Sn2CO [R-3m] by LDA (VWN) -> N(E) within ~0.2 eV of EF 0.393 states/eV per atom, mean carrier speed at the Fermi energy 6.147 10⁵ m/s
Cs2ZrCl3I3 [R3m] by HSE06@PBE -> theoretical band-gap energy 3.33 eV
C3NbTaTi [P3m1, trigonal] by MACE-MPA-0 (machine-learned potential) -> elastic stiffness coefficient c44 230.6 GPa, Poisson's ratio (Voigt–Reuss–Hill average) 0.236, speed of sound (longitudinal, polycrystalline) 8.069 km s⁻¹, polycrystalline transverse sound velocity 4.742 km s⁻¹, elastic-constant Debye temperature TD 705.3 K
AgI2Rb [P-3m1, trigonal] by HSE -> theoretical minimum direct band gap 3.499 eV
C6GeSi7 [R3m, rhombohedral], under 2 GPa pressure by GFN1-xTB (tight binding) -> atomic volume 12.8 Å^3/atom
V2H [C222] by revPBE -> theoretical band-gap energy 0.00 eV; vs experimental value: VH0.5 (alloy): band gap = 0 eV (a metal, no gap)
AsGaInP [P3m1, trigonal] by PET-OMat-S+D3(BJ) (machine-learned potential) -> softest optical mode frequency at q = 0 (negative if unstable) 46.90 cm-1
NbSi2Ti [Cmmm, orthorhombic], biaxially strained by -1.2% in the (001) plane by GGA-PBEsol -> atomic volume 14.7 Å^3/atom